Simulation summary

- one H atom captured in an O vacancy in a-InGaMgO_x (In:Ga:Mg = 1:1:1): DD-PBE0 (remark: a learned potential made the glass; not checked against measurements) standard deviation of the per-H reaction energy for H uptake by the vacancy from H2 gas across sites, charge state 0 when empty, +1 when filled, EF at the conduction band minimum 0.47 eV, standard deviation of the per-H reaction energy for H uptake by the vacancy from H2 gas across sites, charge state +2 when empty, +1 when filled, EF at the conduction band minimum 0.47 eV
- chlorinated monoclinic HfO2 (-111), terminal Cl density 2.3 nm⁻², bridging Cl density 6.9 nm⁻², C atom (bonded to H and 2 O) of intact adsorbed HCOOH, coverage 0.76 per nm²: r²SCAN+rVV10 bond length d(C-H) 1.09 angstrom, minimum C–O bond length 1.22 angstrom, maximum bond distance r_max(C–O) 1.29 angstrom, perpendicular height above the outermost heavy atom of the adsorbate-free substrate 1.5 angstrom
- cubic yttria, nearest-neighbor Zr_Y–Zr_Y pair, in its lowest form at each charge: DFT (r2SCAN) (remark: the pair may not be bound; not checked against measurements) relaxation volume in charge state +2 with the Fermi level at the valence band maximum -13.6 Å^3, defect relaxation volume in charge state +2 at EF = E_CBM -4.9 Å^3, (dE_f/dε_∥)_min over orientations, (001) biaxial strain, tension positive, q = +2, EF = E_VBM 120 meV/%, largest (most positive) strain derivative of the formation energy among defect orientations, (001) biaxial tension, charge state +2, Fermi level at the valence band maximum 129 meV/%, strain derivative of the defect formation energy for uniaxial stress along [110] (tensile strain positive), charge state +2, EF at the VBM, minimum over defect orientations 34 meV/%, strain coefficient of the formation energy (tension positive) for uniaxial loading along [110] with free lateral relaxation, most positive over orientations, charge +2, Fermi level at EV 62 meV/%
- the gas-phase ligand exchange WH2Br3 + SiH4 → WH3Br2 + SiH3Br: r²SCAN-D4//ωB97X-D3(BJ) (remark: not checked against measurements; strong spin-orbit coupling is left out) enthalpic barrier at 298 K from infinitely separated reactants along the doublet reaction path 60.7 kJ mol⁻¹
- cyclo[CH(SiI3)CHCHCHCH] adsorbed on Mo/Si-terminated tetragonal MoSi2(110): RPBE//rev-vdW-DF2 (remark: the same calculation in rev-vdW-DF2 missed its lab check; some starts fell apart, so it may be short-lived) Ead (negative = bound) -1.17 eV, ΔEf [HI(g)/SiH4(g)/CH4(g)/H2(g) reference] 3.70 eV
- (110) face of bare copper, ordered monolayer of the amine C10H6F17N (R-NH2 → RNH2*, R = 1H,1H,2H,2H-perfluorodecyl): rev-vdW-DF2 (remark: not checked against measurements; a thicker slab binds a little more weakly; a small difference, which magnifies errors) differential reaction energy per molecule from 2.79 to 3.19 molecules/nm² (negative = favorable) -1.4 eV, differential reaction energy per molecule from 3.19 to 3.72 molecules/nm² (negative = favorable) -1.8 eV
- a shorted capacitor of polar (Pca21) Hf0.5Zr0.5O2 (001) between W(110) electrodes, 8 cation planes thick, ordered alloy, bcc W strained to fit the film, abrupt single-domain model, polarization counted from cubic fluorite, with Mo in place of the metal of the electrode's first plane at its top interface, at the top electrode: PBEsol with a finer k-mesh on r²SCAN+rVV10 geometries (remark: the same calculation in r2SCAN+rVV10 missed its lab check; includes any change in the interface's bonding) electron barrier with polarization pointing away from the electrode minus that with it pointing toward the electrode -0.01 eV
- Hf on Al's site near the interface of amorphous HfO2 on amorphous Al2O3, 1.1 Å into the amorphous Al2O3 from interface 1, at a site bonded to 5 O: DFT (r2SCAN) (remark: one site in one model; a metastable level in HSE06; the glass itself may hold the carrier; not converged with the cell's size; the same calculation in HSE06 missed its lab check) E(0/-1) − EV, with EV of amorphous HfO2 3.80 eV
- Al3Ir (P63/mmc), free-standing 0.45 nm diameter [0001] nanowire, 8 atoms per repeat, as Al6Ir2: RPBE on rescaled r²SCAN geometries (remark: not checked against measurements; partly reconstructed from the ideal cut; run without spin, though it may be magnetic) excess energy with respect to bulk at 0 K 1.327 eV/atom, excess energy normalized by the nominal surface area at 0 K 1.52 J/m^2
- theta-Al2O3 (C2/m), Mg on Al's site next to Mg on Al's site, charge +1, spin 3/2, on the Al site with 4 O at a mean 1.77 Å and the Al site with 6 O at a mean 1.93 Å, about C1 symmetry, nucleus: Al with 6 O at 1.88 to 1.93 Å, 1.88 Å from the atom with the most spin: r²SCAN on HSE06 geometries quadrupole coupling constant CQ(²⁷Al) 2.05 MHz, net unpaired spin inside the atomic Voronoi polyhedron -0.007 electrons
- 4H-SiC (P63mc), S on C's site next to a vacancy of C, 4H polytype, charge +1, Cs symmetry, atom: the defect's S, with 4 Si as neighbours: PBEsol at r²SCAN's lattice highest single-atom vibrational wavenumber with all other atoms frozen 406 cm⁻¹
- interstitial O at the coincidence interface of RhAl(110) with O-terminated α-quartz SiO2(0001), one solute atom per 1.25 nm², matched at 10:6 surface cells, rotated by 0°, SiO2 strained by 0.9% and -1.1%: DFT (r2SCAN) (remark: not checked against measurements; an idealized interface, with no sites tried inside the SiO2; the partner has distorted; the conductor would break within itself first; the fracture surfaces are metastable; the bare oxygen-rich face may have a lower form) energy to move a solute from an interstitial site in bulk RhAl to the RhAl fracture surface (negative if bound) -4.52 eV
- zinc-blende gallium(III) arsenide (#216), W_i center, net spin 3 μB at charge +3 and 2 μB at charge +2: HISS + one-dimensional multiphonon theory with HSE06 coupling (remark: depends on where the coupling is taken; such values missed their lab check badly, and real capture can be far faster) direct nonradiative multiphonon hole capture cross section at T = 300 K, initial charge state +2 1.2e-17 cm²
- SiO2/4H-SiC(1-100), C atom (bonded to 3 Si at 1.79 to 1.80 Å; 1.7 Å from the defect's centre; 0.4 Å into the 4H-SiC from the interface) at interstitial H (charge -1; 1.2 Å into the amorphous SiO2 from the interface) in a stack: HSE06 ΔSCF (remark: atoms' shifts narrowly missed their lab check; one small model of the interface; its carriers may lie in a trap of the stack's own; the H stays a proton, with its electrons on the stack's own atoms) C 1s core-level shift relative to the same atom in the defect-free structure -3.69 eV
- rock-salt zirconium mononitride (#225), P_Zr center: DFT (PBEsol) (remark: not checked against measurements) relaxation volume -1.2 Å^3, formation energy sensitivity to equibiaxial tensile strain in the (001) plane, ∂E_form/∂ε 33 meV/%, slope of defect formation energy vs. axial tensile strain, uniaxial stress in the [100] direction 14 meV/%
- gaseous Mo(EtCp)2H2, name: bis(ethylcyclopentadienyl)dihydridomolybdenum: binary-encounter-Bethe (BEB) theory on G0W0 levels//ωB97X-D3(BJ) (remark: not checked against measurements) electron-impact TICS at 50 eV 43.1 Å², electron-impact TICS at 70 eV 44.8 Å², electron-impact TICS at 100 eV 42.9 Å², electron-impact TICS at 200 eV 33.4 Å², electron-impact TICS at 500 eV 19.3 Å², electron-impact TICS at 1000 eV 11.7 Å²
- amorphous InGaZnO4 surface carrying 6.9 × 10¹⁴ OH/cm², band of the Mo-Cl stretch of Cl bonded to Mo (mixed with the In-O stretch of OH bonded to Ga and In; one mode per cell) at the reacting site before the step O-MoO2Cl* + H2O → O-MoO2(OH)* + HCl (earlier: MoO2Cl2 binds at O-H and loses Cl as HCl), 1.2 nm² cell: rev-vdW-DF2 (remark: such values missed their lab check in r2SCAN+rVV10; one small patch, and a learned potential made the glass; less sure, as it couples to atoms that were held) harmonic vibrational frequency 385 cm⁻¹
- *CH2C(O)CHC(CH)O → *CH2CCHC(CH)O + *O on the Al/Ru-terminated RuAl(110) facet: harmonic transition-state theory on rev-vdW-DF2 (remark: this method missed its lab check on barriers) log10 of the rate constant of the forward reaction in s⁻¹ at 200 °C 4.6, log10 of the rate constant of the forward reaction in s⁻¹ at 300 °C 6.1, log10 of the rate constant of the forward reaction in s⁻¹ at 400 °C 7.1, log10 of the reverse rate coefficient in s⁻¹ per surface site at 300 °C, for unit coverages of the reacting species 2.3
- free-standing Hf0.5Zr0.5O2 slab (parent phase: polar orthorhombic Pca21, orientation: (011), cation layers: 8), polar axis c, Hf and Zr in alternate planes, at -1.5% biaxial strain, bare: HSE06 on r²SCAN+rVV10 geometries (remark: not checked against measurements; it may have no barrier to the lower form; only metastable; the k-mesh can miss a band edge) ionization energy at the positive polar face 5.01 eV, ionisation energy I of the surface with negative bound charge 7.19 eV, depth of the conduction band minimum below the vacuum level of the positive polar face 1.47 eV, electron affinity E_vac − EC on the side with negative bound polarization charge 3.64 eV, computed electronic band gap (counting any surface states) 3.54 eV
- reaction SiCl4* → SiCl3* + Cl* on Si-terminated PtSi(011) (axes b < a < c) precovered with 3.8 PF3 per nm², 1.58 nm² cell: harmonic transition-state theory on RPBE//rev-vdW-DF2 (remark: the layer has a lower arrangement that the search missed; the barrier may be too high, as the path starts above the reactants' lowest state; the surface itself rearranges; the layer rearranges into a higher form than its reference, and a lower one may exist; may be too fast, as any rise to the separated fragments isn't counted; the reactant is unbound in this method, so this means little) log10 of the rate constant of the forward reaction in s⁻¹ at 200 °C -10.3, log10 of the rate constant of the forward reaction in s⁻¹ at 300 °C -6.4, log10 of the rate constant of the forward reaction in s⁻¹ at 400 °C -3.6
- zinc-blende ZnS (F-43m), S on Zn's site, net spin 1 μB at charge +1 and 0 μB at charge 0: hybrid DFT (HSE06) (remark: such values missed their lab check) Franck–Condon relaxation energy in charge state +1 after a vertical transition from charge state 0 0.51 eV, electron–phonon coupling strength (Huang–Rhys factor) in charge state +1, from the geometry of charge state 0 32, effective mode energy in charge state +1, one-dimensional +1/0 configuration coordinate 14 meV, Franck–Condon relaxation energy in charge state 0 after a vertical transition from charge state +1 0.61 eV, electron–phonon coupling strength (Huang–Rhys factor) in charge state 0, from the geometry of charge state +1 25, effective mode energy in charge state 0, one-dimensional +1/0 configuration coordinate 22 meV
- reaction Ir(EtCp)(chd)* → Ir(cyclo[CH2CHCHCHCHCH])(EtCp)* + H* on Ir(111) precovered with 3.7 NH per nm², 1.61 nm² cell, chd: 1,3-cyclohexadiene: harmonic transition-state theory on optB88-vdW//rev-vdW-DF2 (remark: the same calculation in rev-vdW-DF2 missed its lab check on clean surfaces' barriers; the layer has a lower arrangement that the search missed; the search may have missed a lower arrangement of the layer; any barrier to entering the layer is left out; may be too fast, as any rise to the separated fragments isn't counted) base-10 logarithm of the reaction probability per incident gas molecule at 300 °C, if not blocked by the layer -3.3
- the gas-phase dissociation MgCl(NEtMe) → Mg(NEtMe) + Cl: PBE0-D3(BJ)//ωB97X-D3(BJ) (remark: not checked against measurements) energy required to break the bond at T = 0 K 4.75 eV
- amorphous In-Zn oxide (In:Zn = 5:1), O atom (bonded to 4 In; 2.90 Å from the defect) at interstitial H (charge -1; as H on metal; nearest metals In at 1.9 Å, In at 1.9 Å, In at 3.1 Å, In at 3.3 Å and Zn at 3.4 Å): DFT (r2SCAN) (remark: such values missed their lab check; a learned potential made the glass; usually not the lowest form at this charge) NQCC C_Q for ¹⁷O 2.14 MHz, electric field gradient asymmetry parameter 0.74
- initially clean Ge(100)-p(2×2) with buckled dimers after adsorption of 6.3 HCl molecules per nm², removal of one surface atom as GeCl2(g), 1.28 nm² cell: HSE06//r²SCAN+rVV10 (remark: not checked against measurements; a rebuilt layer, which a real surface needn't reach; an upper bound) lowest removal energy found among the sites, with any ligands supplied by the surface 1.44 eV
- an extra Li atom in amorphous GeS2, charge +1, Fermi level at mid-gap, mean over cells' lowest sites: HSE06 on r²SCAN geometries (remark: not checked against measurements; a learned potential made the glass; the guest binds to a flaw of the glass in some cells; the glass settled further in some cells) solution energy relative to an isolated Li atom -3.30 eV
- polar orthorhombic (Pca21) Hf0.5Zr0.5O2 with Y on 9.38% of the cation sites and V on 9.38% of the cation sites, stress-free, one quasi-random Hf13Zr13Y3V3O64 cell: hybrid DFT (HSE06) (remark: not checked against measurements; the polar phase is strongly distorted; uncertain, as one strain is very soft) Hill-averaged bulk modulus 151 GPa, shear modulus G (VRH) 53 GPa
- InAl3As4 (#215), Zn_Al center, an ordered alloy: DD-RSH-CAM (remark: may be too deep; this method missed its lab check) transition level ε(0/−) measured from the VBM 0.36 eV, transition level ε(0/−) measured down from the CBM 1.90 eV
- amorphous In-Ga oxide (In:Ga = 1:5), O atom (bonded to 3 Ga; 3.69 Å from the defect) at an O vacancy holding one H (charge +1; as H on metal; the missing O was bonded to 4 Ga; nearest metals Ga at 1.9 Å, Ga at 2.1 Å, Ga at 2.5 Å, Ga at 2.7 Å and Ga at 3.0 Å): LAK on r²SCAN geometries (remark: such values missed their lab check; a learned potential made the glass; the structure isn't a minimum in HSE06; includes a lasting rearrangement of the glass) NQCC C_Q for ¹⁷O 4.04 MHz
- zinc-blende SiGe, Y_Si center, an ordered alloy, charge 0, spin 1/2, about Cs symmetry, nucleus: Ge with 4 Si at 2.39 to 2.42 Å, 3.19 Å from the atom with the most spin, mean of 2 alike: DD-PBE0 on HSE06 geometries (remark: sensitive to the k-mesh; rough, as it's sensitive to the k-mesh; the isotropic part lacks core polarization) a_iso(⁷³Ge) -6.94 MHz, ⁷³Ge dipolar hyperfine constant T (A∥ = a_iso + 2T) -0.78 MHz
- the reaction Hf(NH2)I3* + H* → Hf(NH2)I2* + HI* on Hf/N-terminated HfN(100): rev-vdW-DF2 (remark: this method missed its lab check; freeing the products takes more than this barrier; a reactant or product has no intact minimum) ΔE‡ from the separately adsorbed reactants 2.72 eV
- InSb (F-43m) with Si on 3.12% of the In sites (4.5×10²⁰ cm⁻³), periodic array of neutral dopants, at the undoped r2SCAN+rVV10 lattice, no spin-orbit coupling: HSE06 on r²SCAN geometries (remark: not checked against measurements) root-mean-square matrix element for electron scattering by dopants, multiplied by the cell volume, at wavevector transfer 0.83 Å⁻¹ and 0.74 eV from the band edge 260 eV Å³